Task: estimate the result of a mean-field microkinetic model on r2SCAN+rVV10//rev-vdW-DF2 (worse than guessing on published processes) for NbSi2 growth on the Si-terminated NbSi2(10-12) surface by thermal ALD with sequential pulses of Nb(N(CH3)2)5 and then SiH2Cl2 (doses: 10 Pa for 2 s then 100 Pa for 10 s, with 5 s purges) (remark: this model missed its lab check; growth from the precursor alone may be false; the model has no sink for the precursor's carbon, so any that stays limits growth; some by-products' volatility is assumed; saturation is unsure, as dense layers rebuild the surface; no growth of NbSi2, with solid Si3N4 favoured; that may be false, as this functional puts deposition too far uphill).
Answer: net Nb growth per cycle (200 °C) 0.0088 atoms/nm² and net Si growth per cycle (200 °C) 0.018 atoms/nm²